crystal, space group, case, method, calculated direct band gap [eV]
Be1 Cd1 Se2 (110), #122, 4.0 Å film, PBEsol, 2.668
As2 Cd1 Na4 (11-20), #166, 5.1 Å film, HISS, 1.590